Computed values

[r2SCAN + harmonic transition-state theory] V_O defect in the interface region of a-SiO2 on a-InGaZnO4, 5.5 Å into the amorphous SiO2 from interface 1, total charge 0, reaction: Si-Si + H2 → Si-H + H-Si (remark: one path at one site in one model; may include a change elsewhere in the stack; only H's modes are counted; no tunnelling; not checked against measurements): factor by which the forward reaction is faster with hydrogen than with deuterium at 125 °C = 1.6, factor by which the forward reaction is faster with hydrogen than with deuterium at 400 °C = 1.8, deuterium kinetic isotope effect (kH/kD) for the backward reaction at 125 °C = 2.6, deuterium kinetic isotope effect (kH/kD) for the backward reaction at 400 °C = 1.9
[r2SCAN + harmonic transition-state theory] oxygen vacancy near the GeO2/Ge(001) interface, 0.6 Å into the amorphous GeO2 from interface 1, total charge +1, reaction: among the atoms of Ge-H-Ge, a step that breaks Ge-H and forms Ge-Ge and O-H (remark: one path at one site in one model; a more direct path may be much lower; may include a change elsewhere in the stack; more than one step, with one saddle converged; only H's modes are counted; no tunnelling; not checked against measurements): factor by which the forward reaction is faster with hydrogen than with deuterium at 125 °C = 2.1, factor by which the forward reaction is faster with hydrogen than with deuterium at 400 °C = 1.7